DFT results

* orthorhombic BaPd$_5$In$_2$ (Immm, orthorhombic): DFT-r2SCAN In 5p PDOS per atom integrated over occupied states 1.9, E$_F$-referenced center of mass of the occupied In 5p partial DOS -3.15 eV
* orthorhombic SrCaCdAs$_2$ (Cmc2$_1$, orthorhombic): DFT-HSE06 calculated band gap 1.38 eV
* CaZnF4 (I41/a): DFT-r2SCAN linear pressure coefficient of E$_g$ 53.8 meV/GPa, calculated dE_g/d ln V -4.18 eV, calculated hydrostatic deformation potential of the lowest direct gap (dE/d ln V) -4.27 eV, bulk modulus under hydrostatic loading 77.8 GPa
* Ca3La3Si4 (Amm2): DFT-r2SCAN ΔH$_f$ -0.69 eV/atom